DFT-LDA gives antipolar Pbca-Hf0.5Zr0.5O2 with 6.25% of the host cations replaced by gallium and 1.56% of the oxygen sites left vacant to compensate (coherent with the (111) plane of the polar phase at +2% biaxial strain, in its own most stable orientation, one SQS supercell (Hf15Zr15Ga2O63)) (remark: not checked against measurements) a shortest edge of the pseudocubic cell of 5.003 Å, a middle edge of the pseudocubic cell of 5.054 Å and a longest edge of the pseudocubic cell of 5.212 Å.
DFT-LDA gives Mg-substituted polar orthorhombic ZrO2 with Mg on 3.12% of cation sites and 1.56% of the O sites vacant to compensate it (coherent with the (111) plane of the polar phase at -1% biaxial strain, in its own most stable orientation, one SQS supercell (Zr31MgO63)) (remark: not checked against measurements) a shortest edge of the pseudocubic cell of 5.004 Å, a middle edge of the pseudocubic cell of 5.024 Å and a longest edge of the pseudocubic cell of 5.183 Å.
r²SCAN gives monoclinic (P21/c) HfO2 with Lu on 6.25% of the cation sites and Nb on 6.25% of the cation sites (stress-free, one quasi-random Hf28Lu2Nb2O64 cell) (remark: not checked against measurements) a shortest edge of the pseudocubic cell of 5.116 Å, a middle edge of the pseudocubic cell of 5.186 Å and a longest edge of the pseudocubic cell of 5.298 Å.
GGA-PBEsol gives monoclinic (P21/c) ZrO2 with Ti on 37.5% of the cation sites (stress-free, one quasi-random Zr20Ti12O64 cell) (remark: not checked against measurements) a shortest edge of the pseudocubic cell of 5.007 Å, a middle edge of the pseudocubic cell of 5.088 Å and a longest edge of the pseudocubic cell of 5.225 Å.
r2SCAN+rVV10 predicts that antipolar orthorhombic (Pbca) Hf0.5Zr0.5O2 with Ge on 3.12% of cation sites and uncompensated O vacancies on 3.12% of O sites (0 GPa, Zr16Hf15GeO62 quasirandom supercell, single configuration) (remark: not checked against measurements) has a shortest edge of the pseudocubic cell of 5.001 Å, a middle edge of the pseudocubic cell of 5.076 Å and a longest edge of the pseudocubic cell of 5.244 Å.
GGA-PBEsol gives P42/nmc tetragonal ZrO2:(Sc,F), Sc on 12.5% of cation sites, F on 6.25% of anion sites (0 GPa, Zr28Sc4O60F4 quasirandom supercell, single configuration) (remark: not checked against measurements; the tetragonal cell has distorted in this method) a shortest edge of the pseudocubic cell of 5.076 Å, a middle edge of the pseudocubic cell of 5.083 Å and a longest edge of the pseudocubic cell of 5.198 Å.
r2SCAN+rVV10 predicts that tetragonal (P42/nmc) Hf0.5Zr0.5O2 with Al on 12.5% of the cation sites, Ti on 6.25% of the cation sites and compensating vacancies on 3.12% of the O sites (stress-free, one quasi-random Hf13Zr13Al4Ti2O62 cell) (remark: not checked against measurements) has a shortest edge of the pseudocubic cell of 5.024 Å, a middle edge of the pseudocubic cell of 5.036 Å and a longest edge of the pseudocubic cell of 5.190 Å.
DFT-LDA predicts that Al-substituted polar orthorhombic HfO2 with Al on 6.25% of cation sites and 1.56% of the O sites vacant to compensate it (coherent with the (001) plane of the polar phase at -3% biaxial strain, in its own most stable orientation, one SQS supercell (Hf30Al2O63)) (remark: not checked against measurements) has a shortest edge of the pseudocubic cell of 4.810 Å, a middle edge of the pseudocubic cell of 5.012 Å and a longest edge of the pseudocubic cell of 5.223 Å.
r²SCAN predicts that antipolar orthorhombic (Pbca) Hf0.5Zr0.5O2 with Sm on 12.5% of the cation sites and compensating vacancies on 3.12% of the O sites (stress-free, one quasi-random Hf14Zr14Sm4O62 cell) (remark: not checked against measurements) has a shortest edge of the pseudocubic cell of 5.093 Å, a middle edge of the pseudocubic cell of 5.156 Å and a longest edge of the pseudocubic cell of 5.286 Å.
DFT-LDA predicts that P21/c Hf0.5Zr0.5O2 with 18.8% of the cations replaced by La, charge-balanced by O vacancies at 4.69% site concentration (0 GPa, Hf13Zr13La6O61 quasirandom supercell, single configuration) (remark: not checked against measurements) has a shortest edge of the pseudocubic cell of 5.184 Å, a middle edge of the pseudocubic cell of 5.211 Å and a longest edge of the pseudocubic cell of 5.316 Å.
DFT-LDA predicts that antipolar Pbca-ZrO2 with 18.8% of the host cations replaced by bismuth and 4.69% of the oxygen sites left vacant to compensate (0 GPa, Zr26Bi6O61 quasirandom supercell, single configuration) (remark: not checked against measurements) has a shortest edge of the pseudocubic cell of 5.032 Å, a middle edge of the pseudocubic cell of 5.121 Å and a longest edge of the pseudocubic cell of 5.287 Å.
r²SCAN gives antipolar Pbca-Hf0.5Zr0.5O2 with 12.5% of the host cations replaced by ytterbium and 3.12% of the oxygen sites left vacant to compensate (0 GPa, Hf14Zr14Yb4O62 quasirandom supercell, single configuration) (remark: not checked against measurements) a shortest edge of the pseudocubic cell of 5.066 Å, a middle edge of the pseudocubic cell of 5.130 Å and a longest edge of the pseudocubic cell of 5.261 Å.